Calculated properties

Formula  System  Theory  Remark  Energy of the triplet relative to the quintet [kJ/mol]
gaseous Co(CH3NC(CH2)NCH3)(Me-amd)  Me-amd: N,N'-dimethylacetamidinate  r2SCAN-D4//ωB97X-D3(BJ)  a ground state's spin is unsure  -70.4
gaseous NiOCl2  -  ωB97M-V//ωB97X-D3(BJ)  -  20.3